Computed values

tetragonal CuAl₂AsSe₂(100) surface (No. 119), top layer CuAl₂AsSe₂, then CuAl₂AsSe₂ | r²SCAN | workfunction: 4.42 eV
V2C (Pbcn), (001) surface, ending in V over C | r²SCAN | workfunction: 3.33 eV
monoclinic AgSn₂Sb₃(001) surface (No. 9), top layer 3 Sb, then 2 Sn | r2SCAN+rVV10 | workfunction: 4.93 eV
orthorhombic Sc₄GeTe₃(010) surface (No. 65), top layer Sc₂GeTe, then Sc | r²SCAN | workfunction: 3.61 eV